- NiGe deposited on GaN(0001): r²SCAN with HSE06 band edges (remark: this method failed its lab check) electron barrier 1.02 eV, hole barrier 2.14 eV
- ZrSi₂(010) [Cmcm]/ErAuSn(110) [F4̄3m] Schottky contact: r²SCAN+rVV10 with HSE06 band edges (remark: this method failed a lab check: a barrier's change between two metals on one substrate; 4f levels left out) electron barrier 0.05 eV, hole barrier -0.02 eV
- ScAg deposited on Si(110): r2SCAN meta-GGA interface energy 0.12 J/m²
- Zr5Si3 on Si(111), with segregated La: r²SCAN with HSE06 band edges (remark: this method failed its lab check) electron barrier 0.25 eV, hole barrier 0.87 eV